compound	system	theory	remark	core-level Hf 4f7/2 binding energy (from the vacuum level of the adsorbate-free surface, calibrated to one measured line) [eV]
hydroxylated monoclinic HfO₂(001) surface (7.6 bridging OH/nm²)	surface Hf atom (bonded to 6 O, and to N of the adsorbate; 0.9 Å below the adsorbate-free surface's top heavy atom) beside the adsorbed product of the step O-H* + O-Hf(C5H5)(NMe2)2* → (O)2Hf(C5H5)(NMe2)* + HNMe2 (earlier: HfCp(NMe2)3 binds at O-H and loses NMe2 as HNMe2), adsorbate coverage of 0.95 per nm²	PBEsol ΔSCF on r2SCAN+rVV10 geometries	its lab check passed, but had no case like this; its calibration, in a metal, may not carry over; the product may have lower forms; less sure for a transition metal in a compound	20.95